With DFT (r2SCAN), we obtain for a Ga atom (bonded to 4 O; 2.72 Å from the defect) at interstitial H (charge -1; as H on metal; nearest metals Zn at 1.6 Å, Ga at 1.8 Å, Ga at 2.7 Å, In at 3.1 Å and Ga at 3.3 Å) in am-InGaZnO4 (remark: not checked against measurements; a learned potential made the glass; usually not the lowest form at this charge; without the cell's charged background, about 0.2 eV higher per unit of positive charge; with the core hole its sign may differ) a Ga 1s XPS binding energy shift (initial-state approximation) referenced to the mean of all Ga sites in the defect-free film of 0.01 eV and an initial-state Ga 1s core-level binding energy shift relative to the same atom in the defect-free structure of -0.07 eV.